hexagonal cadmium sulphide(11-20) surface, film thickness 8.4 Å by GGA-PBE => ⟨d_NN⟩ 2.505 Å, vertical distance between the film's topmost and bottommost nuclei 6.615 Å, smallest interatomic separation 2.477 Å
CoRuTa2(1 1 0) surface (space group P4/mmm, no. 123), film thickness 8.5 Å by r²SCAN => density of electronic states g(E) within roughly 0.2 eV on either side of the Fermi level 0.817 states/eV per atom
GeP3 (germanium triphosphide) (space group R-3m, no. 166), neutral germanium vacancy, simulation box of 32 atoms by GGA-PBEsol => density of electronic states g(E) within roughly 0.4 eV on either side of the Fermi level 0.214 states/eV per atom
ordered Mg0.5Hg0.5Se0.25Te0.75 (space group Pm, no. 6) by PET-OMAD-S (machine-learned potential) => formation enthalpy -0.50 eV per atom
Al2O3 (aluminum oxide) (space group R3m, no. 160), (11-20) slab, film thickness 7.5 Å by LDA => E_vac − E_VBM 6.87 eV
K5Cl3Br2 (space group C2/m), neutral Br vacancy, 30-atom cell, from the pure elements by GGA-PBE (remark: doubtful) => formation energy E_f 4.12 eV
Zn2SiO4 (zinc silicate) (space group I-42d, no. 122), antimony substitutional on zinc, site fraction 1/8 by GGA-PBE => lattice parameter a 7.324 Å, cell length c 6.453 Å, average bond length at the dopant site (4 nearest neighbors) 2.275 Å, lattice volume change on a per-atom basis 4.587 %
Sn2CGe(11-20) surface (space group R3m, no. 160), film thickness 7.8 Å by PET-OMat-S (machine-learned potential) => surface energy γ 0.48 J/m^2